Computed values

Crystal	Space group	System	Method	Remark	Result
first TS along the Si-N cleavage path for attack of H3PO4 on the silicon nitride model cluster SiF3-NHSiH3 (solvent: water)	-	3 further explicit waters, etchant at 1 mol/L, associative path; at this point: Si-O forms	ωB97M-V/SMD//B3LYP-D4	-	Si-N Wiberg bond order (bond to the leaving group) 0.85; intrinsic atomic orbital charge on the central Si 2.01 e; intrinsic atomic orbital charge on the leaving N -1.20 e; Si-O Wiberg bond order (forming bond) 0.20
transformation of H2O plus GeCl(OH)3 into HCl plus Ge(OH)4 under aqueous conditions	-	pure water as a continuum only, non-dissociated solutes at 1 mol/L	ωB97M-V/C-PCM//B3LYP-D4	checked against only a few measurements	Gibbs energy of reaction at 25 °C 21.9 kJ/mol
Si-O scission by HF with HOAc (aqueous, SiO2 modeled as the cluster Si(OSiH3)2F-OSiH3)	-	with 3 extra water molecules treated explicitly, 1 mol L⁻¹ preassembled etchant, via an associative pathway	r2SCAN-D4/SMD//B3LYP-D4	this method missed its lab check; in ωB97M-V/SMD it lies below a neighboring minimum, so is no barrier from that side	Gibbs energy of the second transition state relative to the separated reactants (H transfer, 25 °C) 31.7 kJ/mol; Gibbs energy of the third transition state relative to the separated reactants (Si-O breaks, 25 °C) 42.1 kJ/mol
cubic Cu	Fm-3m	diffusion of Cu-site Ta via Cu vacancies, path: the lowest for long-range travel	PBEsol	-	migration barrier 0.75 eV
Si3Ge:In (P-4m2, [In] = 2.5×10²⁰ cm⁻³, 2.08% of Ge sites)	-	periodically doped ordered alloy, neutral impurities, r2SCAN cell parameters from before doping, excluding SOC	LAK on r2SCAN geometries	the same calculation in HSE06 missed its lab check	optical effective mass (undoped host with as many holes in rigid bands) 0.331 m_e; unscreened plasma energy (undoped host with as many holes in rigid bands) 1.02 eV
otherwise bare Si(001)-(2×1) strained +3.0% in plane	-	reaction BH2* → BH* + H* (decomposition of an adsorbed fragment; the group's H moves to a surface Si atom that is three or more bonds from its site, and its B atom bonds to a surface Si atom that is two bonds from its site) at the two atoms of one dimer (Si-BH2 and Si-H), surface cell area 2.51 nm²	rev-vdW-DF2//r2SCAN+rVV10	not checked against measurements; a bare dimer is flat rather than buckled in some state; its electronic state is in doubt; on this stretched face a flat dimer may be lower; the surface rearranged as it relaxed	reaction energy -0.29 eV
the reaction CH3C(C)CC(CH3)CHO* → CH3C(C)CC(CH3)CO* + H* on Ru(10-11)	-	-	rev-vdW-DF2	this method missed its lab check	activation barrier from the adsorbed reactant 0.15 eV
an extra Mg atom in amorphous TaN	-	relaxed from the largest voids, mean over sites	r2SCAN	not checked against measurements; a learned potential made the glass; the glass settled further at some sites	solution energy (against bulk Mg) 0.30 eV
antipolar orthorhombic (Pbca) Hf0.25Zr0.75O2 with uncompensated vacancies on 3.12% of the O sites	-	stress-free, one quasi-random Zr24Hf8O62 cell	r2SCAN+rVV10	-	effective coordination number of Hf 6.9; mean bond length of Hf 2.135 Å; effective coordination number of Zr 6.5; mean bond length of Zr 2.144 Å; effective coordination number of O 3.4; mean bond length of O 2.140 Å
amorphous In2O3	-	In atom (bonded to 6 O; 3.64 Å from the defect) at interstitial H (charge -1; as H on metal; nearest metals In at 1.9 Å, In at 2.0 Å, In at 2.9 Å, In at 3.0 Å and In at 3.2 Å)	r2SCAN	such values missed their lab check, which had only other elements; a learned potential made the glass; usually not the lowest form at this charge; the sign means little, as η is near 1	quadrupole coupling C_Q of ¹¹⁵In 196 MHz; field-gradient asymmetry η 0.92
isolated neutral Al–Tl atom pair	-	lowest electronic state identified	scalar-relativistic r2SCAN	-	highest occupied orbital energy (0.6 Å apart) -6.42 eV; highest occupied orbital energy (0.7 Å apart) -6.45 eV; highest occupied orbital energy (0.8 Å apart) -6.87 eV; highest occupied orbital energy (0.9 Å apart) -5.79 eV; highest occupied orbital energy (1 Å apart) -5.45 eV; highest occupied orbital energy (1.1 Å apart) -5.56 eV
Au adatom on freestanding monolayer β-antimonene	-	-	HSE06	such values missed their lab check	transition level above valence band (+1/0) 0.43 eV; transition level below conduction band (+1/0) 1.38 eV; transition level relative to the vacuum level (+1/0) -4.82 eV; transition level above valence band (0/-1) 1.10 eV; transition level below conduction band (0/-1) 0.70 eV; transition level relative to the vacuum level (0/-1) -4.14 eV